Task: estimate the GGA-PBEsol result for the (010) surface of Ca6Zn5Ga [Cmmm] (22.9 Å film).
Answer: work function 3.1 eV

Q: What does LDA give for a Ti₄IrAu(110) slab [P4/mmm] (4.3 Å film)?
A: The work function is 3.7 eV.

Q: What does GGA-PBEsol give for a BaZn₂Sb₂(100) slab [P4/nmm] (10.1 Å film)?
A: The work function is 3.7 eV.

Task: estimate the r²SCAN result for a Ta₆Fe₇(101̄1) slab [R3̄m] (8.2 Å film).
Answer: work function 4.2 eV

Q: What does GGA-PBEsol give for the (11-20) surface of PtAuAg2 [R-3m] (7.0 Å film)?
A: The work function is 4.7 eV.

Q: What does TM give for a Ta dopant on a Nb site (Ta_Nb) in a sheet of NbAsSe₅ (1 in 4) (remark: doubtful: the k-mesh, or the interpolation on it, may be too coarse)?
A: The work function is 4.7 eV.

Q: What does HSE06 give for the (11-20) surface of SrTiSn3 [P63/mmc] (13.8 Å film)?
A: The work function is 4.2 eV.

Task: estimate the TM result for a free-standing 2D crystal of NbWS₂Te₂ [Cm] (1 layer) (remark: doubtful).
Answer: work function 5.0 eV